DFT results

## tetragonal CaNiAgSi₂ [I4̄m2, No. 119]
HSE06 results
V/N: 17.1 Å3/atom